DFT results

* Cd2AsCl (P3m1): PBE+D3(BJ) (remark: doubtful) C13 18.67 GPa, C33 31.30 GPa, C44 6.20 GPa
* ordered Al0.75In0.25N (Pm-3m), under uniaxial strain of -2% in the [110] direction: PET-OMat-S (machine-learned potential) volume 10 Å^3/atom
* Al3PAs2 (I-4m2), on the lattice of Ga3PAs2: GFN1-xTB (tight binding) C44 34.06 GPa, νH 0.227, polycrystalline longitudinal sound velocity 5.039 km s⁻¹, transverse sound velocity vt of the polycrystalline aggregate 2.994 km s⁻¹, elastic Debye temperature θD 344.7 K
* Rh2O3(II)-type indium sesquioxide: BLYP (remark: doubtful) hole effective mass mh* harmonically averaged over directions 2.310 m_e
* HfZrTiN3 (Imm2): PBE longest Ti bond length in the first coordination shell 2.241 Å
* Cd2SbCl (P3m1): PET-OMat-S (machine-learned potential) enthalpy of formation -0.4 eV/atom
* SiGe (R3m), +0.5% biaxial strain in the (0001) plane: PBEsol min. optical phonon freq. at Γ (imag. as negative) 83.44 cm⁻¹
* In2GaP3 (Cm), atomic ordering with Cm symmetry: LDA hole effective mass mh* harmonically averaged over directions 0.151 m_e, E − E(Imm2 ordering) 8.165 meV/atom
* PtCoSi2 (Pmc21), -1.2% uniaxial strain along [100]: PBEsol calculated energy gap 0.0 eV
* SnPSe3 (P2_1/c): HSEsol calculated direct band gap 2.063 eV [expt.: band gap 1.73 eV (single crystal)]
* CoCuAl3 (I4mm), (001) in-plane biaxial strain of +1%: PBEsol electronic DOS in a window of about ±0.2 eV centered on the Fermi energy 0.373 states/eV per atom, strain energy per atom 1.268 meV/atom, average in-plane stress (tensile positive) 1.535 GPa
* V6Co7Ge16 (Fm-3m): PBE maximum local spin moment 1.360 μ_B